DFT results

Cs2 Ni3 S4 Zn1 [No. 21] by PBEsol (remark: the magnetic order is undecided) -> magnetic moment 0.0 Bohr magnetons per atom
Hf1 In1 S2 [No. 166], wavelength: 633, thickness: 10 by PBEsol, from the optical spectrum -> intraband plasma energy ħω_p 4.44 eV
Hf4 O24 P6 Sr1 [No. 148] by r2SCAN, of the electrons alone, at long wavelengths -> real part of the refractive index 1.671, birefringence magnitude 0.010
Mn3AuZn [I4mm] by r2SCAN, from the Fermi surface -> average plasma frequency 4.33 eV
Bi1 Cs3 O4 [No. 62] by r2SCAN -> electronic contribution to the dielectric constant 3.07
Na1 P3 Zn4 [No. 123] by r2SCAN+rVV10 -> magnetic moment 0.0 Bohr magnetons per atom
Nb1 O3 Rb1 [No. 221] by HSE06, of the electrons alone, at long wavelengths -> birefringence magnitude 0.000, real part of the refractive index 2.330
Ta1 Te1 W1 [No. 129] by r2SCAN+rVV10 -> calculated bandgap energy 0.0 eV
Ca1 Cd2 Sb2 [No. 164] by phonons at Γ and the response to a field (r2SCAN+rVV10) -> static dielectric constant used in AMSET 21.8, effective polar optical phonon energy ħω_po 22 meV
HgZnGeS4 [I-4] by HSE06 -> calculated E_g^dir 2.79 eV
TiPN3 [Cc], no spin by r2SCAN -> cell volume per atom 13 Å³ per atom
rock-salt LiBr [No. 225] by HSE06 -> calculated bandgap energy 6.2 eV [measured: band gap = 7.6 eV (rock salt, mostly low-temperature values)]
KCO2(NO3) [Amm2] by PBEsol -> E_f -1.2 eV/atom
Ag1 Cd1 P1 S4 [No. 82] by HSE06 -> calculated E_g^dir 3.64 eV
In1 N5 Si2 Ti2 [No. 166] by r2SCAN+rVV10 -> magnetic moment 0.0 Bohr magnetons per atom
Bi4 I2 Sr3 [No. 139] by r2SCAN, from the optical spectrum -> intraband plasma energy ħω_p 5.65 eV
Ga6 Pd1 Pt2 [No. 164], wavelength: 633, thickness: 10 by PBEsol, from the optical spectrum -> intraband plasma energy ħω_p 7.66 eV
As2 P7 Sn12 [No. 164] by r2SCAN, from the optical spectrum -> intraband plasma energy ħω_p 3.58 eV
Cs1 H1 S1 [No. 99] by time-dependent LDA -> energy of the dominant peak in the electron energy-loss spectrum from time-dependent DFT 21.1 eV
Li2 O15 Si7 [No. 39] by r2SCAN+rVV10 -> cell volume per atom 13 Å³ per atom
Rb2LiYBr6 elpasolite [Fm-3m] by r2SCAN -> magnetic moment 0.0 Bohr magnetons per atom
Be1 Mg1 O4 Si1 [No. 82] by r2SCAN -> calculated E_g^dir 6.33 eV
Al1 I1 Mg1 Te2 [No. 156] by HSE06 with spin-orbit coupling where it matters -> electron effective mass m* 0.38 m0
Ca1 I1 Sb1 Se2 [No. 12] by DD-r2SCANH with spin-orbit coupling -> offset of the lowest direct gap above the band gap computed with DD-r²SCANH 0.04 eV
C1 Mg5 Sc2 Sn2 [No. 166], wavelength: 532, thickness: 10 by PBEsol -> CIE 1976 a,b chroma 5, α_sol (flat surface) 22 %, luminous transmittance in daylight (10 nm film) 20 %, photon-energy span of the hyperbolic band 0.38 eV, reflectance difference between polarizations at 532 nm 1 points
Ga1 Ge1 O6 Sb1 [No. 102], temperature: 300 by PET-MAD, anharmonic (SCPH), static frequency at 300 K, on a structure that the potential relaxed and DFT didn't -> static frequency of the lowest-lying zone-centre optic mode at 300 K by SCPH with a machine-learning interatomic potential 123 cm-1
InGaSe2 [R3m] by r2SCAN+rVV10 -> maximum eigenvalue of the hole effective-mass tensor 1.67 m0, energy separation to the next band at the valence band maximum 0.97 eV, minimum energy separation to the next conduction band for states near the CBM 1.80 eV, closest approach in energy of the top valence band to the next lower band around the VBM 0.88 eV, magnitude of the exchange splitting of the conduction band edge 0.00 eV, depth of the highest opposite-spin valence state below the valence band maximum 0.00 eV
Nb4 Ni1 P1 [No. 124] by r2SCAN -> E_f -0.5 eV/atom
Al1 B1 O8 P1 V1 [No. 1] by r2SCAN -> E_f -2.7 eV/atom
Cu4 Se3 Tl1 [No. 123] by r2SCAN -> logarithmic moment ω_log of the Eliashberg spectral function at the r2SCAN level 8.2 meV, λ_ep⟨(ħω)²⟩ with the r²SCAN functional 38 meV²
Tc2 Ti3 Zn1 Zr2 [No. 123] by r2SCAN -> E_f -0.3 eV/atom
Ba1 Bi6 Cs1 [No. 166] by r2SCAN -> root-mean-square Fermi speed ⟨v_F²⟩^(1/2) 4.48 10⁵ m/s, intermediate-to-minimum plasma frequency ratio 6.5